Calculated properties

* Fm-3m ThN(100) on top of P4/nmm LaCuOS(001): r2SCAN+rVV10 shortest distance across 1.99 Å, interface dipole -1.02 eV
* Pa-3 PdSb2(110) on F-43m ZnS(110): r2SCAN+rVV10 shortest distance across 2.46 Å, interface dipole -0.315 eV